First-principles data

orthorhombic K₂CuBr in Cmcm
functional: DFT-LDA
energy of formation: -0.81 eV/atom

monoclinic Ca₃PBrI₂ in Pm
functional: DFT (r2SCAN)
energy of formation: -1.78 eV/atom

rhombohedral CdGaAsS in R3m
functional: PET-OMAD-S (machine-learned potential)
energy of formation: -0.47 eV/atom

TlZnRhI6 in P312
functional: DFT (PBEsol)
energy of formation: -0.59 eV/atom

trigonal MgHg₂Te₃ in P3m1
functional: GAM
energy of formation: -0.18 eV/atom

stannite Cu₂HgGeS₄
functional: MS2
energy of formation: -0.25 eV/atom

orthorhombic Cs₄PdPtH₄ in Cmmm
functional: DFT (PBEsol)
energy of formation: -0.28 eV/atom

NaInSe2 in I-42d
functional: DFT (PBEsol)
energy of formation: -0.77 eV/atom

monoclinic Ca₂PdSn₃ in Cm
functional: AM05
remark: doubtful: it includes the strain energy of another functional's geometry
energy of formation: -0.63 eV/atom

tetragonal EuZn₃In in I4mm
functional: SevenNet-l3i5 (machine-learned potential)
energy of formation: -0.26 eV/atom

cubic VW₃ in Fm-3m
functional: DFT (PBEsol)
energy of formation: -0.09 eV/atom

CsRbSe in F-43m
functional: DFT-LDA
energy of formation: -1.12 eV/atom

orthorhombic Sc₃Rh₃Fe₂CoCd₃ in Imm2
functional: DFT-LDA
remark: doubtful: it includes the strain energy of another functional's geometry
energy of formation: -0.27 eV/atom

tetragonal Ta₂CO in P4/mmm
functional: DFT (PBEsol)
energy of formation: -0.90 eV/atom

Zn2Pt5Cu in I4/mmm
functional: PET-OMAD-S (machine-learned potential)
energy of formation: -0.34 eV/atom

tetragonal FePdAl₂ in P4/mmm
functional: DFT (r2SCAN)
energy of formation: -0.57 eV/atom